HSE06 run on interstitial O near the interface of amorphous HfO2 on amorphous Al2O3, 1.5 Å into the amorphous Al2O3 from interface 1, bonded to 2 O at charge +2, bonded to 2 Al + 1 Hf at charge -2 (remark: one site in one model; a metastable level; the glass itself may hold the carrier; this method missed its lab check) finished: thermodynamic transition level ε(+1/0) relative to the valence band maximum of amorphous Al2O3 = 0.16 eV, depth of the (+1/0) defect level below the conduction band edge of amorphous Al2O3 = 5.28 eV
HISS run on O vacancy–N complex near the amorphous Al2O3/bixbyite In2O3(001) interface, 0.1 Å into the a-Al2O3 from interface 1 (remark: one site in one model; includes a wider rearrangement of the stack; the defect moves or rebonds away from this site; not checked against measurements) finished: energy released on binding a free N atom, with the defect in charge state +1 both before and after = 3.39 eV
collision-limit rate theory on ωB97M-V//ωB97X-D3(BJ) run on the gas-phase silylation ScBr3 + SiHCl3 → Sc(SiCl3)Br2 + HBr (remark: not checked against measurements; no saddle was found, and the real rate may be far lower; an atom bridges the metal and another atom in the product) finished: upper bound on log10(reaction probability per collision) at 100 °C (high-pressure limit) = -20.7, upper bound on log10(reaction probability per collision) at 200 °C (high-pressure limit) = -16.5, upper bound on log10(reaction probability per collision) at 300 °C (high-pressure limit) = -13.7, upper bound on log10(reaction probability per collision) at 400 °C (high-pressure limit) = -11.8
DD-PBE0 on HSE06 geometries run on wurtzite AlN (space group P63mc), Be on Al's site next to S on N's site, charge +1, spin 1/2, about Cs symmetry, nucleus: Al with 4 N at 1.89 to 1.90 Å, 2.85 Å from the atom with the most spin (remark: the isotropic part lacks core polarization) finished: isotropic hyperfine parameter a for ²⁷Al = 6.74 MHz, ²⁷Al anisotropic hyperfine constant b (A∥ = a + 2b) = 0.41 MHz
HSE06 band edges on the r²SCAN+rVV10 line-up run on a shorted capacitor of wurtzite Al0.67Sc0.33N (0001) between Pt(111) electrodes, 8 cation planes thick, ordered alloy with zigzag chains of the rarer cation, fcc Pt strained to fit the film, abrupt single-domain model, with W in place of the metal of the electrode's first plane at its top interface, polarized away from the top interface (remark: this method missed its lab check) finished: electron SBH at the interface on the tail side of the polarization vector = 1.03 eV, n-type SBH (polarization into the interface) = 2.62 eV, Φp (P pointing away from the interface) = 3.30 eV, p-type Schottky barrier with polarisation pointing towards the interface = 1.71 eV
ωB97M-V/SMD//B3LYP-D4 run on Mo-O bond breaking by F⁻(aq) in MoO3 modeled as a MoO2(OH)-OMoO2OH cluster, plus 4 explicit H2O, etchant conc. 1 M, route beginning with attachment of the incoming group to the metal (remark: this method missed its lab check; the change with temperature is unreliable; the metal has fewer neighbors than in many solids, so may react far more easily than its film; the metal may hold too few waters; ωB97M-V's barriers on metals are below measured ones; forms with a further bridge, which can be much lower, were left out) finished: Gibbs free energy of activation ΔG‡ at 80 °C for the greatest climb from the reactants or any previously reached minimum = 41.9 kJ/mol, common logarithm of the transition-state theory (TST) rate per bond per second in 1 molar etchant at 80 °C = 6.7
a mean-field microkinetic model on rev-vdW-DF2 (worse than guessing on published processes) run on thermal ALD MoSi2 (substrate: hexagonal MoSi2(10-11), termination: Si, pulse order: MoCl5, SiH3CH3), doses: 10 Pa for 2 s then 100 Pa for 10 s, with 5 s purges (remark: this model missed its lab check; some by-products' volatility is assumed; saturation is unsure, as dense layers rebuild the surface; etching, with solid C favoured; that may be false, as this functional puts deposition too far uphill; the amount may depend on the film's assumed reach) finished: net Mo atom uptake per ALD cycle at 400 °C = -1.4 atoms/nm², net Si atom uptake per ALD cycle at 400 °C = -2.8 atoms/nm²
RPBE//rev-vdW-DF2 run on AlCl3* dissociation to AlCl2* + Cl* on the (110) face of Al-terminated D0₂₃ (ZrAl3-type) ZrAl3 finished: activation energy from the adsorbed reactant = 0.15 eV, energy of the activated complex relative to the reactant in the gas phase = -1.23 eV